First-principles data

formula, symmetry, case, theory, result
HfTi2PdNi3P4, No. 6, +1% biaxial strain in the (001) plane, PET-MAD-S 1.6 (machine-learned potential), E(ε) − E(0) 2.364 meV/atom; average in-plane stress (tensile positive) 2.632 GPa
Nb2Mo2CN3, No. 156, -2.4% uniaxial strain along [0001], MACE-MPA-0 (machine-learned potential), E(ε) − E(0) 9.980 meV/atom; σ_uniaxial (tensile > 0) -12.41 GPa
cyanogen (C2N2), No. 61, -1% biaxial strain in the (001) plane, rev-vdW-DF2, E(ε) − E(0) 0.358 meV/atom; average in-plane stress (tensile positive) -0.134 GPa
B1 calcium oxide, -, +2.4% uniaxial strain along [110], r2SCAN+rVV10, E(ε) − E(0) 4.546 meV/atom; σ_uniaxial (tensile > 0) 4.581 GPa
ordered Sn0.75Ge0.25Se, No. 160, -0.5% uniaxial strain along [0001], LDA, E(ε) − E(0) 0.068 meV/atom; σ_uniaxial (tensile > 0) -0.166 GPa
dolomite CaMgC2O6, -, +1.6% uniaxial strain along [11-20], PET-OMAD-S (machine-learned potential), E(ε) − E(0) 1.198 meV/atom; σ_uniaxial (tensile > 0) 2.204 GPa
Ga6Al2P5Sb3, R3m, +0.8% biaxial strain in the (11-20) plane, PET-OMAD-S (machine-learned potential), E(ε) − E(0) 1.184 meV/atom; average in-plane stress (tensile positive) 1.014 GPa
A15 Mo3Si, Pm-3n, -4.5% uniaxial strain along [001], PET-OMAD-S (machine-learned potential), E(ε) − E(0) 44.62 meV/atom; σ_uniaxial (tensile > 0) -23.01 GPa
ordered ZnGeP0.5As1.5, No. 1, -1% uniaxial strain along [100], CHGNet 0.3.0 (machine-learned potential), E(ε) − E(0) 0.195 meV/atom; σ_uniaxial (tensile > 0) -0.283 GPa
rock-salt ZnO, Fm-3m, +0.75% uniaxial strain along [001], r2SCAN, E(ε) − E(0) 0.234 meV/atom; σ_uniaxial (tensile > 0) 1.029 GPa
HfPdFeGa, No. 119, +2.4% shear strain between [001] and [110], PET-OMat-S (machine-learned potential), E(ε) − E(0) 1.776 meV/atom; shearing stress (τ) 1.536 GPa
Y4HfZr3O14, R-3m, -3% biaxial strain in the (0001) plane, PBEsol, E(ε) − E(0) 25.10 meV/atom; average in-plane stress (tensile positive) -10.67 GPa